When rhombohedral Ti2NCl2 (R-3m, rhombohedral) is calculated with rev-vdW-DF2, the net magnetic moment μ is 0.00 μB/atom.

When Rb2HfI6 (P4/mnc) is calculated with r2SCAN+rVV10, the net magnetic moment μ is 0.00 μB/atom.

We ran r2SCAN meta-GGA on BiPaO4 (P4/nmm) and found that its ion-clamped dielectric constant is 6.12, its lowest optical phonon frequency ω_opt(Γ) is 52 1/cm, its highest phonon frequency at Γ with the non-analytical term correction is 615 1/cm and its average frequency ω_avg of the polar lattice vibrations is 156 1/cm.

We ran DFT (PBE) on WFeP (Pnma) and found that its crystallographic density D_x is 12.33 g cm⁻³, its E_compound − E_competing phases is -35 meV atom⁻¹, its E_coh is 6.05 eV atom⁻¹ and its DOS at E_F is 0.77 per eV per atom.

We ran DFT (PBE) on cubic Cd3Ca (Pm-3m, cubic) and found that its crystallographic density D_x is 6.14 g cm⁻³, its E_compound − E_competing phases is 35 meV atom⁻¹, its E_coh is 1.28 eV atom⁻¹ and its DOS at E_F is 0.54 per eV per atom.

When trigonal InPb2S2I (P3m1, trigonal) is calculated with r2SCAN+rVV10, the crystallographic density D_x is 6.58 g cm⁻³, the E_compound − E_competing phases is 66 meV atom⁻¹ and the E_coh is 3.32 eV atom⁻¹.

We ran r2SCAN+rVV10 on rhombohedral Zn4SI6 (R3, rhombohedral) and found that its pressure coefficient of the mean refractive index is 33.44 10⁻³ per GPa, its highest photoelastic stress coefficient is 19.5 per TPa, its highest AO figure of merit for longitudinal acoustic waves is 35.44 10⁻¹⁵ s³/kg and its maximum Brillouin figure of merit n⁷p²/(ρv) is 618.4 10⁻⁹ m² s/kg.

When elpasolite cesium silver bismuth chloride is calculated with r2SCAN, of the electrons alone, the double refraction is 0.000 and the refractive index n is 1.969.

When tetragonal lithium tetrafluoroaluminate (I-4, tetragonal) is calculated with r2SCAN+rVV10, the volume is 21.1 Å^3/atom.

We ran r2SCAN, on the structure from HSE06, of the electrons alone, at long wavelengths on Rb2CaMg(BO3)2 (P-3m1) and found that its refractive index n (r2SCAN) is 1.696 and its Δn (r2SCAN) is 0.056.

When Heusler Pd2YSb is calculated with r2SCAN meta-GGA, the net magnetic moment μ is 0.00 μB/atom.

We ran r2SCAN+rVV10 on trigonal GaInS3 (P-3m1, trigonal) and found that its electron density-of-states effective mass is 0.24 mₑ, its electron effective mass in the lightest direction is 0.20 mₑ, its m*_e along the heaviest axis is 0.41 mₑ, its splitting between the lowest and next conduction bands at the conduction band minimum is 0.41 eV, its valence-band DOS effective mass is 5.65 mₑ and its hole effective mass in the lightest direction is 1.17 mₑ.

We ran r2SCAN meta-GGA on cubic copper(I) chloride (Fm-3m, cubic) and found that its ε_s is 74.2. Experimentally, CuCl (cubic, -43m, F-43m) has a static permittivity of 10 (unclamped).

When tetragonal MnCo3O4 (I4/mmm, tetragonal) is calculated with r2SCAN+U, the net magnetic moment μ is 0.00 μB/atom.

When tetragonal ordered Mg1.5Hg0.5Rh (P4/mmm, tetragonal) is calculated with r2SCAN meta-GGA, the net magnetic moment μ is 0.00 μB/atom.

When trigonal Na5SbF4 (P-3m1, trigonal) is calculated with r2SCAN+rVV10, from the optical spectrum, the intraband plasma energy ħω_p is 4.36 eV.